Simulation summary

Ge6 Se7 Sn2 Te1 (Cm), substitutional In impurity at the Ge site (site 1 of 5), 1-in-12 replacement; rVV10; substitution energy 0.04 eV
K2HgGeSe4 (I-42m), S substituting for Se, 1 in 16; PET-OMat-S (machine-learned potential); substitution energy -0.04 eV
β-Al2TiO5, substitutional Ir impurity at the Al site, 1-in-12 replacement; LDA (remark: doubtful: it includes the strain energy of another functional's geometry); substitution energy 7.70 eV
Ni3Sn-type Ti3In, substitutional Sc impurity at the Ti site, 1-in-18 replacement; HSE06 (remark: doubtful: it includes the strain energy of another functional's geometry); substitution energy 0.19 eV
Hf3 Si2 (P4/mbm), substitutional Na impurity at the Hf site (6-fold site), 1-in-18 replacement; r2SCAN; substitution energy 3.22 eV
Cd3 Se4 Sn1 (I-42m), substitutional Tl impurity at the Sn site, 1-in-4 replacement; r2SCAN; substitution energy -0.12 eV
tetragonal BaMoO4, substitutional Co impurity at the Mo site, 1-in-4 replacement; r2SCAN; substitution energy 8.09 eV
In3 Pt2 (P-3m1), substitutional Be impurity at the In site (11-fold site), 1-in-18 replacement; r2SCAN (remark: doubtful); substitution energy 0.91 eV
Au3 In3 Sb1 (R-3), substitutional Sn impurity at the In site, 1-in-12 replacement; HSE06 (remark: doubtful: it includes the strain energy of another functional's geometry); substitution energy 0.27 eV
Cu2 Hf2 Pd1 (P4/mbm), substitutional Ag impurity at the Pd site, 1-in-6 replacement; HSE06; substitution energy 1.27 eV
As4 Ga7 P3 (Imm2), substitutional Sn impurity at the Ga site (site 4 of 7), 1-in-14 replacement; r2SCAN+rVV10; substitution energy 1.91 eV
La2Cu3GaGe4 (P-4m2), Pb substituting for Ge (site 1 of 3), 1 in 16; PBEsol; substitution energy 1.12 eV